Q: What does r2SCAN with HSE06 band edges give for a Cr3Ge/Ge(111) Schottky contact?
A: The n-type Schottky barrier height is 0.61 eV and the p-type Schottky barrier height is 0.04 eV.

Q: What does r2SCAN+rVV10 with HSE06 band edges give for cubic VN(100) deposited on orthorhombic KAuO2(010) (remark: this method failed a lab check: a barrier's change between two metals on one substrate)?
A: The n-type Schottky barrier height is 1.81 eV and the p-type Schottky barrier height is 1.09 eV.

Task: estimate the r2SCAN with hybrid band edges result for the 1L-WS2/a-Si3N4 interface (remark: a learned potential made the glass; this method failed its lab check).
Answer: ΔE_c (Si3N4 relative to WS2) 1.307 eV and ΔE_v (hole barrier) 1.258 eV

Task: estimate the r2SCAN with HSE06 band edges result for a ScPd2Ga/Si(111) Schottky contact (remark: this method failed its lab check).
Answer: n-type Schottky barrier height 0.32 eV and p-type Schottky barrier height 0.80 eV

Q: What does r2SCAN with HSE06 band edges give for an ErSi/6H-SiC(0001) Schottky contact (remark: this method failed its lab check; 4f levels left out)?
A: The n-type Schottky barrier height is 0.86 eV and the p-type Schottky barrier height is 2.05 eV.

Q: What does r2SCAN+rVV10 with HSE06 band edges give for P63/mmc Cr2AlC(0001) on Fm-3m CeO2(111) (remark: this method failed a lab check: a barrier's change between two metals on one substrate)?
A: The n-type Schottky barrier height is 0.74 eV and the p-type Schottky barrier height is 2.73 eV.

Q: What does r2SCAN+rVV10 with HSE06 band edges give for the MgO(110)/CuPd(110) interface?
A: The n-type Schottky barrier height is 3.45 eV.

Task: estimate the r2SCAN+rVV10 with HSE06 band edges result for cubic LuPd(110) deposited on trigonal CaZn2P2(0001) (remark: this method failed a lab check: a barrier's change between two metals on one substrate).
Answer: n-type Schottky barrier height 0.79 eV and p-type Schottky barrier height 0.70 eV